We ran DFT-PBE on a (11-20)-oriented surface of ferroelectric TaLiO3 (10.3 Å film) and found that its E_vac − E_VBM is 6.8 eV.